[r2SCAN+U] BaCo4SnO7 (barium cobalt tin oxide) (I-4): net moment = 0.00 μB per atom
[r2SCAN] Sr2Ir3Ga (R-3m): net moment = 0.00 μB per atom
[r2SCAN] PrFeO3 (I4/mmm) (remark: 4f moments left out): net moment = 0.00 μB per atom
[r2SCAN+U+rVV10] CrCl2 (chromium chloride) (Immm): net moment = 0.00 μB per atom
[PBE] K3Mn3Br4Cl8 (P-1): net moment = 0.67 μB per atom
[r2SCAN] SrHfV2O8 (C2/m): net moment = 0.00 μB per atom
[PBE] CdSbS2Br (C2/m): net moment = 0.00 μB per atom
[r2SCAN] Ca-Ag-Al compound Ca2Ag11Al6 (R-3m): net moment = 0.00 μB per atom